DFT results

- WMoSiGe3 (space group Cm): MACE-MPA-0 (machine-learned potential) E_form -0.13 eV atom⁻¹
- WCu5 (space group R32): vdW-DF-cx (remark: doubtful: it includes the strain energy of another functional's geometry) E_form 0.35 eV atom⁻¹
- GeSi8C (space group R3m): AM05 (remark: doubtful: it includes the strain energy of another functional's geometry) E_form 0.21 eV atom⁻¹
- Ca2Zn4S5Se (space group P3m1): PBEsol E_form -1.08 eV atom⁻¹
- Ti4Ru3In (space group P4/mmm): PET-OMat-S (machine-learned potential) E_form -0.47 eV atom⁻¹
- Au3Ga2 (space group P-3m1): RPA@r²SCAN (remark: doubtful: it includes the strain energy of another functional's geometry) E_form -0.09 eV atom⁻¹
- PdAuIn2 (space group P-3m1): PET-OMat-S (machine-learned potential) E_form -0.36 eV atom⁻¹
- Hf3Ge (space group Pm-3m): vdW-DF-C09 (remark: doubtful: it includes the strain energy of another functional's geometry) E_form -0.32 eV atom⁻¹
- Hf2ZnGa3 (space group R-3m): vdW-DF2 E_form -0.11 eV atom⁻¹
- SbAl3As4 (space group P3m1): PBEsol E_form -0.18 eV atom⁻¹
- TiV2N (space group P4/nmm): AM05 (remark: doubtful: it includes the strain energy of another functional's geometry) E_form -1.05 eV atom⁻¹
- Ag2PbBr4 (space group C2/m): PBEsol E_form -0.64 eV atom⁻¹